First-principles data

HCN adsorbed on Al/Co-terminated CoAl(110) precovered with 2.2 I per nm², 0.91 nm² cell by rev-vdW-DF2 => nearest surface Co distance from adsorbate C 2.01 Å, nearest surface Al distance from adsorbate C 2.19 Å, nearest surface Al distance from adsorbate N 1.87 Å, nearest surface Co distance from adsorbate N 1.99 Å, intra-adsorbate C–H bond length 1.10 Å, intra-adsorbate C–N bond length 1.31 Å